Computed values

crystal  case  functional  remark  initial-state Zr 3d binding-energy shift caused by the defect (one atom 2.4 Å from the defect's centre, the lower in value of 2 sorts there) [eV]  initial-state Zr 3d binding-energy shift caused by the defect (one atom 2.4 Å from the defect's centre, the higher in value of 2 sorts there) [eV]  initial-state O 1s binding-energy shift caused by the defect (one atom 2.5 Å from the defect's centre) [eV]  initial-state O 1s binding-energy shift caused by the defect (one atom 2.6 Å from the defect's centre) [eV]  initial-state O 1s binding-energy shift caused by the defect (one atom 2.8 Å from the defect's centre) [eV]  initial-state O 1s binding-energy shift caused by the defect (one atom 2.9 Å from the defect's centre) [eV]
all-amorphous ZrO2-on-Al2O3 stack  O vacancy (charge +1; spin moment 1 μB; 3.1 Å into the amorphous ZrO2 from the interface; nearest its centre are Zr at 2.4 Å, Zr at 2.4 Å and O at 2.5 Å) in a stack  PBEsol on HSE06 geometries  atoms' shifts narrowly missed their lab check; one small model of the interface; includes a wider rearrangement of the stack  -0.11  0.20  0.25  0.04  0.01  0.55